DFT results

Calculations on neutral V_Zn in Co1 Ni1 Ti1 Zn1 in F-43m, cubic (32-atom cell) with HISS yield an average DOS within approximately ±0.4 eV of the Fermi level of 0.521 states/eV per atom.